[r²SCAN] MnNi4Ga3 (R-3m), (01-15) surface: work function Φ = 4.41 eV
[GGA-PBEsol] Nb2IrAl3 (P63/mmc), (21-30) surface: work function Φ = 4.01 eV
[r²SCAN] (1 0 -1) monoclinic ScZr4Os5 surface (C2/m): work function Φ = 3.67 eV
[r²SCAN] Pd5Au2O8 (P21/c), (100) surface: work function Φ = 6.02 eV
[r²SCAN] (1 1 0) cubic TaWReBe surface (F-43m): work function Φ = 4.11 eV
[r²SCAN] Mg2Au (P4/nmm), (201) surface: work function Φ = 3.48 eV
[r²SCAN] (0 0 1) tetragonal La9Cu4Pd5O18 surface (P4/mmm): work function Φ = 4.56 eV
[r²SCAN+rVV10] W5Mo (Cmmm), (131) surface: work function Φ = 4.90 eV
[r²SCAN] (1 5 1) orthorhombic ScGe2 surface (Cmcm): work function Φ = 3.65 eV
[r²SCAN+rVV10] (11-20) hexagonal K2HfReO6 surface (P-6m2): work function Φ = 4.30 eV
[r²SCAN] (10-10) hexagonal Ti4GeN3 surface (P63/mmc): work function Φ = 3.12 eV
[r²SCAN] (0 0 1) tetragonal Hf4SnGe3Te4 surface (P-42m): work function Φ = 4.66 eV